A surface O atom (bonded to Si, and to Ge of the adsorbate; 0.1 Å above the adsorbate-free surface's top heavy atom) beside the adsorbed product of the step O-Ge(OMe)3* + Sb(SiMe3)3 → O-Ge(OMe)2(Sb(SiMe3)2)* + SiMe3(OMe) (earlier: Ge(OMe)4 binds at O-H and loses OMe as MeOH) on α-cristobalite SiO2(101) with 4.9 single silanols per nm² (coverage 0.61 per nm²) was studied in HSE06 ΔSCF on r2SCAN+rVV10 geometries (remark: its lab check passed, but had no case like this; the product may have lower forms; less sure, as electrons probably drifted into a level that the hole pulls down), where its EB(O 1s) (adsorbate-free surface E_vac = 0, calibrated to one experimental line) equals 537.20 eV and its O 1s binding energy shift relative to the substrate peak equals -0.75 eV. A surface O atom (bonded to 2 Hf, and to Si of the adsorbate; 0.1 Å above the adsorbate-free surface's top heavy atom) beside reacted SiF4 (split into F3Si (on Hf and O) and F (on Hf)) on bare monoclinic HfO2(001) (coverage 0.95 per nm²) was studied in PBEsol ΔSCF on r2SCAN+rVV10 geometries (remark: its lab check passed, but had no case like this; the surface is metastable, as it has a lower form; other products may be lower), where its EB(O 1s) (adsorbate-free surface E_vac = 0, calibrated to one experimental line) equals 538.06 eV and its O 1s binding energy shift relative to the substrate peak equals 1.87 eV. An O atom (bonded to C, and to Zr of the surface) of intact adsorbed MeCHO on hydroxylated monoclinic ZrO2(-111) surface (4.5 bridging OH/nm²) (adsorbate coverage of 0.75 per nm²) was studied in PBEsol ΔSCF on r2SCAN+rVV10 geometries (remark: its lab check passed, but had no case like this; a bond of the surface opens), where its EB(O 1s) (adsorbate-free surface E_vac = 0, calibrated to one experimental line) equals 535.56 eV and its O 1s binding energy shift relative to the substrate peak equals 0.73 eV.